Computed values

## amorphous indium-gallium oxide (1:2 In:Ga), O atom (bonded to 2 In and 1 Ga; 3.26 Å from the defect) at an O vacancy holding one H (charge +1; as H on metal; the missing O was bonded to 1 In and 2 Ga; nearest metals Ga at 1.9 Å, In at 2.3 Å, Ga at 2.5 Å, Ga at 2.8 Å and Ga at 3.5 Å)
r²SCAN results
remark: such values missed their lab check; a learned potential made the glass; the sign means little, as η is near 1
C_Q (e²qQ/h) of ¹⁷O: 4.13 MHz
EFG asymmetry parameter η: 0.93